First-principles data

[r2SCAN] WB (I41/amd): formation energy = 0.83 eV/atom; vs experiment: WB (α, tetragonal Bg α-MoB-type, I41/amd): formation enthalpy = -63 kJ/mol (298 K)
[PBEsol] PrMg5Pt2 (Immm): formation energy = -0.57 eV/atom